Computed values

OH-terminated amorphous Al2O3 (7.2 OH nm⁻²), reaction [C6H13S]* + MoO2Cl2 → Cl* + [C6H13S]MoO2Cl at a full inhibitor layer of hexanethiol (bound by HexSH + OH* → C6H13S* + H2O; 4.5 per nm²), 1.11 nm² slab cell, gas phase at 10 Pa by transition-state theory on ωB97M-V//r2SCAN+rVV10 (remark: not checked against measurements; from a constrained structure, not a true saddle; one patch of a glass that a learned potential made; the slab has a lower form; with estimated vibrations) -> Arrhenius activation energy referenced to the adsorbed state at 400 °C 0.46 eV, log10 k_fwd (k_fwd in s⁻¹, adsorbed reactant) at 400 °C 9.8, log10 of the reverse rate constant in s⁻¹ at 400 °C 10.9, log10 of the reactive sticking probability at 400 °C -4.6
monoclinic (P21/c) Hf0.5Zr0.5O2 with Zn on 3.12% of the cation sites and compensating vacancies on 1.56% of the O sites, stress-free, one quasi-random Zr16Hf15ZnO63 cell by PBEsol (remark: not checked against measurements) -> shortest edge length of the pseudo-cubic unit cell 5.119 angstrom, pseudocubic lattice parameter b_pc, with a_pc ≤ b_pc ≤ c_pc 5.182 angstrom, largest pseudocubic lattice parameter 5.290 angstrom
gas-phase dissociative electron attachment e⁻ + SiMeCl → SiMe⁻ + Cl by PBE0-D3(BJ)//ωB97X-D3(BJ) (remark: not checked against measurements) -> thermodynamic threshold energy at 0 K 3.59 eV
ordered Hf0.5Zr0.5O2 (Pc, monoclinic), O_i, polar orthorhombic phase, Hf and Zr in alternate (001) planes, charge -2, atom: Hf with 8 O at 2.06 to 2.32 Å, 2.1 Å from the defect by r2SCAN -> ground-state q_Bader(Hf) 2.64 e, Δq_Bader(Hf) relative to the pristine bulk -0.02 e
I dissociation step SiI2N(C(CH3)(NCH(CH3)2))(CH(CH3)2)(ad) → SiIN(C(CH3)(NCH(CH3)2))(CH(CH3)2)(ad) + I(ad) on the Ni/Si-terminated NiSi(111) slab by rev-vdW-DF2 (remark: this method missed its lab check; the saddle has no imaginary mode on a rigid slab; close to its periodic image, so may depend on the cell's size) -> forward activation barrier from the adsorbed reactant 0.10 eV
the asymmetric 67° grain boundary (0 1 -3)/(-3 -2 3) in D023 Al3Zr by LAK + Landauer transport (remark: the same calculation in r2SCAN missed its lab check on pure metals' clean boundaries; a form of nearly equal energy has another resistance) -> specific resistance (resistance × area) 2.76 fΩ m², electron reflection coefficient R (mean), (0 1 -3) side incidence 51.8 %, electron reflection coefficient R (mean), (-3 -2 3) side incidence 55.0 %, Landauer conductance per unit area 0.1938 ×10¹⁵ S/m²
MoSi2 film grown by thermal ALD from sequential MoF5 and Si3H8 exposures, in that order, on Si-terminated tetragonal-phase MoSi2(112), doses: 10 Pa for 2 s then 100 Pa for 10 s, with 5 s purges by a mean-field microkinetic model on r2SCAN+rVV10//rev-vdW-DF2 (worse than guessing on published processes) (remark: this model missed its lab check; growth from the precursor alone may be false; saturation is unsure, as dense layers rebuild the surface; a dose's limit may be the assumed depth at some temperatures; near this end, growth that counts as self-limited may still rise with the dose) -> atomic layer deposition window, upper temperature (scanned 50–400 °C) 400 °C
reaction AlH3I* + Cu* → AlH2I* + CuH* on Cu(111) by r2SCAN+rVV10//rev-vdW-DF2 (remark: this method puts whole depositions too far uphill; a bond is so stretched that an adsorbate may be little more than its pieces) -> ΔE_rxn (species adsorbed separately) -0.04 eV
3C-CSi, Zr_C, neutral, Zr relaxed off-center, resembling a vacancy-interstitial pair by r2SCAN + T-matrix and Boltzmann transport (remark: this method missed its lab check; may not be converged in the phonon mesh) -> lattice thermal conductivity (LTC) with 1 × 10^17 defects/cm^3 at room temperature 501 W m-1 K-1, k_L (300 K, defect conc. 1e18 cm⁻³) 470 W m-1 K-1, phonon contribution to the thermal conductivity at room temperature with 1 × 10¹⁹ defects per cm³ 337 W m-1 K-1, lattice contribution to the thermal conductivity at room temperature with 1 × 10²⁰ defects per cm³ 143 W m-1 K-1
S at the (10-11)[1-210] symmetric tilt grain boundary in hcp Ru, occupying Ru lattice sites, 2.53 solutes per nm² by LAK + Landauer transport (remark: the same calculation in r2SCAN missed its lab check on pure metals' clean boundaries; may not be converged) -> solute-induced increase in specific grain boundary resistance 0.31 fΩ m², specific resistance (resistance × area) 0.598 fΩ m², 1 − T̄ (T̄ = mean electron transmission probability) 49.3 %, Landauer conductance per unit area 0.8251 ×10¹⁵ S/m²
reaction Co(CO)* → Co* + CO* on Co/Si-terminated CoSi(100) precovered with 9.4 SiCl per nm², lateral cell area: 1.17 nm² by harmonic transition-state theory on rev-vdW-DF2 (remark: this method missed its lab check on clean surfaces' barriers; the layer rearranges into a higher form than its reference, and a lower one may exist; the barrier may be too high, as the path starts above the reactants' lowest state) -> base-10 logarithm of the forward reaction rate constant in s⁻¹ at 200 °C -2.4, base-10 logarithm of the forward reaction rate constant in s⁻¹ at 300 °C 0.6, base-10 logarithm of the forward reaction rate constant in s⁻¹ at 400 °C 2.8, base-10 logarithm of the per-site reverse rate constant in s⁻¹ at 300 °C and unit coverages 2.6
second intermediate in the aqueous cleavage of the Si-N bond of Si(OH)2-NH in the ring Si(OH)2NH(SiH2NH)3 (a cluster model of silicon nitride) by water (helped by H3PO4), 3 further explicit waters, etchant at 1 mol/L, associative path; at this point: adduct by ωB97M-V/SMD//B3LYP-D4 -> Wiberg bond index (WBI) for the Si-N bond to the departing group 0.39, IAO atomic charge at the Si centre 1.80 e, intrinsic atomic orbital (IAO) charge of the departing nitrogen -0.94 e